Calculated properties

At the transition-state theory on optB88-vdW//r²SCAN+rVV10 level, the reaction Ru(tmm)(CO)3 → Ru(tmm)(CO)2* + CO (Ru(tmm)(CO)3 = tricarbonyl(trimethylenemethane)ruthenium) at a full inhibitor layer of 1,3-dimethylimidazol-2-ylidene (bound by IMe + H* → C5H9N2*; 0.7 per nm²) on methyl-terminated amorphous SiO2 with residual OH (2.8 Si-CH3 and 1.4 OH per nm²), a model of SiOCH (A = 1.45 nm², P = 10 Pa) (remark: not checked against measurements; one patch of a glass that a learned potential made; the slab may have a lower form; with estimated vibrations) shows a k_B T² d ln k_des/dT for the gaseous product at 250 °C of 0.24 eV and a base-10 logarithm of the product desorption rate constant in s⁻¹ at 250 °C of 11.7. According to transition-state theory on HSE06-D3(BJ)//r²SCAN+rVV10, the reaction N-H* + MoOF4 → N-MoOF3* + HF at a full inhibitor layer of acetylacetone (enol) (bound by Hacac + NH2* → C5H7O2* + NH3; 3.4 per nm²) on a-Si3N4 with 4.3 NH2/nm² and 4.3 NH/nm² (A = 1.16 nm², P = 10 Pa) (remark: not checked against measurements; its edge-sharing tetrahedra may be unusually reactive; one patch of a glass that a learned potential made; the slab has a lower form; with estimated vibrations) has a k_B T² d ln k_des/dT for the gaseous product at 400 °C of 0.19 eV and a base-10 logarithm of the product desorption rate constant in s⁻¹ at 400 °C of 12.8.